{"compound": "the reaction Ti(CH3)2Cp2* → Ti(CH3)2(Cp)* + (Cp)* on Si-terminated C54-TiSi2(111) precovered with 8.8 Si per nm²", "system": "1.82 nm² cell", "method": "harmonic transition-state theory on rev-vdW-DF2", "remark": "this method missed its lab check on clean surfaces' barriers; a pose with a barely broken bond is lower; an adsorbed state may be short-lived; the search may have missed a lower arrangement of the layer; may be too fast, as any rise to the separated fragments isn't counted", "log10 kf(200 °C) in s⁻¹": -0.7, "log10 kf(300 °C) in s⁻¹": 1.6, "log10 kf(400 °C) in s⁻¹": 3.2}
{"compound": "cleavage of SiH3Cl* into SiH3* + Cl* on a tetragonal MoSi2(112) slab terminated by Si and pre-covered by 2.4 (CH3)3CN per nm²", "system": "in-plane cell area 1.65 nm²", "method": "harmonic transition-state theory on rev-vdW-DF2", "remark": "this method missed its lab check on clean surfaces' barriers; the barrier may be too low, as DFT didn't follow the whole path", "log10 kf(200 °C) in s⁻¹": -1.0, "log10 kf(300 °C) in s⁻¹": 1.4, "log10 kf(400 °C) in s⁻¹": 3.1, "300 °C reverse rate constant per site at unit coverages, log10(k/s⁻¹)": -4.0, "common logarithm of the reaction probability per surface collision from the gas phase at 300 °C, layer blocking not included": -11.0}
{"compound": "elementary step cyclo[CH2CH2CH2CH2CH2]* → cyclo[CH2CH2CH2CH2CH]* + H* on D0₂₃-type ZrAl3(110) with Al termination", "method": "harmonic transition-state theory on rev-vdW-DF2", "remark": "this method missed its lab check on barriers", "log10 kf(200 °C) in s⁻¹": -0.3, "log10 kf(300 °C) in s⁻¹": 1.8, "log10 kf(400 °C) in s⁻¹": 3.3, "300 °C reverse rate constant per site at unit coverages, log10(k/s⁻¹)": 3.3, "log₁₀ of the surface reaction probability per collision from the gas phase at 300 °C": -10.5}
{"compound": "the reaction SiH3N(CH3)2* → SiH2N(CH3)2* + H* on Ni-terminated δ-Ni2Si(100) (axes b < a < c) precovered with 13.4 Si per nm²", "system": "1.05 nm² cell", "method": "harmonic transition-state theory on optB88-vdW//rev-vdW-DF2", "remark": "the same calculation in rev-vdW-DF2 missed its lab check on clean surfaces' barriers; the surface itself rearranges; may be too fast, as any rise to the separated fragments isn't counted", "log10 kf(200 °C) in s⁻¹": 7.1, "log10 kf(300 °C) in s⁻¹": 8.0, "log10 kf(400 °C) in s⁻¹": 8.7, "log₁₀ of the surface reaction probability per collision from the gas phase at 300 °C": -2.4}
{"compound": "H-elimination step Mo((CH3)3CN)2(N(CH3)2)2* → Mo(CH3C(CH2)(CH3)N)((CH3)3CN)(N(CH3)2)2* + H* on an Mo(321) surface carrying 5.4 Si atoms nm⁻²", "system": "in-plane cell area 1.67 nm²", "method": "harmonic transition-state theory on RPBE//rev-vdW-DF2", "remark": "may be too fast, as any rise to the separated fragments isn't counted; the reactant is unbound in this method, so this means little", "log10 kf(200 °C) in s⁻¹": 13.0, "log10 kf(300 °C) in s⁻¹": 13.1, "log10 kf(400 °C) in s⁻¹": 13.1}
{"compound": "reaction Ir(EtCp)(CO)2* → Ir(CO)2* + (EtCp)* on Ir(111) precovered with 5.6 NH per nm²", "system": "in-plane cell area 1.61 nm²", "method": "harmonic transition-state theory on rev-vdW-DF2", "remark": "this method missed its lab check on clean surfaces' barriers; the layer rearranges into a higher form than its reference, and a lower one may exist; an adsorbate's ring lies on the surface, and has nearly left its metal; the layer has a lower arrangement that the search missed; the barrier may be too high, as the path starts above the reactants' lowest state; the search may have missed a lower arrangement of the layer; no saddle, and the path may rise further; may be too fast, as any rise to the separated fragments isn't counted", "log10 kf(200 °C) in s⁻¹": 5.2, "log10 kf(300 °C) in s⁻¹": 6.6, "log10 kf(400 °C) in s⁻¹": 7.6}
{"compound": "CH3C(CH2)NH2* → CH3C(CH)NH2* + H* on Co/Si-terminated CoSi2(110)", "method": "harmonic transition-state theory on r2SCAN+rVV10//rev-vdW-DF2", "remark": "the same calculation in rev-vdW-DF2 missed its lab check on barriers", "log10 kf(200 °C) in s⁻¹": 3.3, "log10 kf(300 °C) in s⁻¹": 5.0, "log10 kf(400 °C) in s⁻¹": 6.2, "300 °C reverse rate constant per site at unit coverages, log10(k/s⁻¹)": 3.5, "log₁₀ of the surface reaction probability per collision from the gas phase at 300 °C": 0.0}
{"compound": "surface reaction SiF3N(CH3)2(a) → N(CH3)2(a) + SiF3(a) on NiSi(010) terminated by both Ni and Si atoms (cell with b < a < c)", "method": "harmonic transition-state theory on r2SCAN+rVV10//rev-vdW-DF2", "remark": "the same calculation in rev-vdW-DF2 missed its lab check on barriers", "log10 kf(200 °C) in s⁻¹": 9.9, "log10 kf(300 °C) in s⁻¹": 10.3, "log10 kf(400 °C) in s⁻¹": 10.5, "300 °C reverse rate constant per site at unit coverages, log10(k/s⁻¹)": 3.2, "log₁₀ of the surface reaction probability per collision from the gas phase at 300 °C": -1.0}